Calculated properties

m-HfO₂, fluorine–indium complex (FO–InHf), lowest-energy structure taken separately for each charge by HSEsol (remark: not checked against measurements) -> lowest eigenvalue of the elastic dipole tensor in charge state 0 (positive for lattice expansion) 1.5 eV, intermediate principal elastic dipole component, charge 0 (sign convention: positive = expansive) 3.9 eV, largest principal value of the elastic dipole tensor in charge state 0 (positive for lattice expansion) 6.3 eV
alpha-Al₂O₃ (R3̄c, no. 167), gallium–yttrium complex (GaAl–YAl), lowest-energy structure taken separately for each charge by hybrid DFT (HSE06) (remark: the supercell may bias an open shell's anisotropy; not checked against measurements) -> min eig(Pij), elastic dipole tensor, q = +1, EF − E_VBM = 0 (positive for expansion) 25.9 eV, intermediate principal value of the elastic dipole tensor (positive = expansive) for charge state +1, Fermi level at the VBM 26.2 eV, elastic dipole tensor, max. principal value (q = +1, EF at VBM, > 0 for expansion) 30.2 eV
low quartz (SiO₂), carbon–potassium complex (C_O–Kᵢ), lowest-energy structure taken separately for each charge by DFT (r2SCAN) (remark: the supercell may bias an open shell's anisotropy; not checked against measurements) -> lowest eigenvalue of the elastic dipole tensor in charge state 0 (positive for lattice expansion) 4.9 eV, intermediate principal elastic dipole component, charge 0 (sign convention: positive = expansive) 6.1 eV, largest principal value of the elastic dipole tensor in charge state 0 (positive for lattice expansion) 11.1 eV
β-Si₃N₄, silicon–silicon complex (SiN–SiN), lowest-energy structure taken separately for each charge by DD-r2SCAN (remark: not checked against measurements) -> min eig(Pij), elastic dipole tensor, q = -2, EF − E_VBM = 0 (positive for expansion) 9.8 eV, intermediate principal value of the elastic dipole tensor (positive = expansive) for charge state -2, Fermi level at the VBM 44.1 eV, elastic dipole tensor, max. principal value (q = -2, EF at VBM, > 0 for expansion) 59.6 eV
baddeleyite (ZrO₂), calcium–germanium complex (CaZr–GeZr), lowest-energy structure taken separately for each charge by hybrid DFT (HSE06) (remark: not checked against measurements) -> min eig(Pij), elastic dipole tensor, q = -2, EF − E_VBM = 0 (positive for expansion) -4.8 eV, intermediate principal value of the elastic dipole tensor (positive = expansive) for charge state -2, Fermi level at the VBM 2.3 eV, elastic dipole tensor, max. principal value (q = -2, EF at VBM, > 0 for expansion) 14.4 eV
4H-SiC, beryllium–fluorine complex (Be_Si–Fᵢ), lowest-energy structure taken separately for each charge by hybrid DFT (HSE06) (remark: not checked against measurements) -> min eig(Pij), elastic dipole tensor, q = -1, EF − E_VBM = 0 (positive for expansion) 1.1 eV, intermediate principal value of the elastic dipole tensor (positive = expansive) for charge state -1, Fermi level at the VBM 3.6 eV, elastic dipole tensor, max. principal value (q = -1, EF at VBM, > 0 for expansion) 30.1 eV
wurtzite GaN, tin–vacancy complex (SnGa–VN), lowest-energy structure taken separately for each charge by DFT (r2SCAN) (remark: not checked against measurements) -> lowest eigenvalue of the elastic dipole tensor in charge state 0 (positive for lattice expansion) -1.6 eV, intermediate principal elastic dipole component, charge 0 (sign convention: positive = expansive) 2.5 eV, largest principal value of the elastic dipole tensor in charge state 0 (positive for lattice expansion) 15.5 eV
ZrHfO₄ (Pc, no. 7), carbon–tungsten complex (CO–WHf), chemically ordered alloy, most stable configuration at every charge state by hybrid DFT (HSE06) (remark: the supercell may bias an open shell's anisotropy; not checked against measurements) -> min eig(Pij), elastic dipole tensor, q = -1, EF − E_VBM = 0 (positive for expansion) 0.4 eV, intermediate principal value of the elastic dipole tensor (positive = expansive) for charge state -1, Fermi level at the VBM 5.8 eV, elastic dipole tensor, max. principal value (q = -1, EF at VBM, > 0 for expansion) 9.9 eV
β-Ga2O3 (C2/m), Li on Ga's site next to Ti on Ga's site, in its lowest form at each charge by DD-r2SCAN (remark: not checked against measurements) -> min eig(Pij), elastic dipole tensor, q = -1, EF − E_VBM = 0 (positive for expansion) 4.1 eV, intermediate principal value of the elastic dipole tensor (positive = expansive) for charge state -1, Fermi level at the VBM 4.6 eV, elastic dipole tensor, max. principal value (q = -1, EF at VBM, > 0 for expansion) 5.2 eV